BeRbSb [P-6m2] by HSE → elastic stiffness coefficient c13 5.19 GPa, elastic stiffness coefficient c33 50.53 GPa, elastic stiffness coefficient c44 13.50 GPa, polycrystalline Poisson's ratio ν (Hill average) 0.204, longitudinal sound speed in the polycrystalline material 3.948 km s⁻¹, isotropic aggregate V_S 2.408 km s⁻¹
BaMgSe2 [P63/mmc] by HSE12+SOC → elastic stiffness coefficient c13 29.42 GPa, elastic stiffness coefficient c33 101.7 GPa, elastic stiffness coefficient c44 26.56 GPa, polycrystalline Poisson's ratio ν (Hill average) 0.293, longitudinal sound speed in the polycrystalline material 4.071 km s⁻¹, isotropic aggregate V_S 2.203 km s⁻¹
SrAg2S2 [P-3m1] by HSE → elastic stiffness coefficient c13 38.10 GPa, elastic stiffness coefficient c33 92.66 GPa, elastic stiffness coefficient c44 25.54 GPa, polycrystalline Poisson's ratio ν (Hill average) 0.295, longitudinal sound speed in the polycrystalline material 4.149 km s⁻¹, isotropic aggregate V_S 2.235 km s⁻¹
Al4PAsSb2 [P3m1] by GGA-PBEsol → elastic stiffness coefficient c13 33.01 GPa, elastic stiffness coefficient c33 131.9 GPa, elastic stiffness coefficient c44 25.96 GPa, polycrystalline Poisson's ratio ν (Hill average) 0.279, hardness (Vickers, empirical estimate) 4.948 GPa, longitudinal sound speed in the polycrystalline material 5.332 km s⁻¹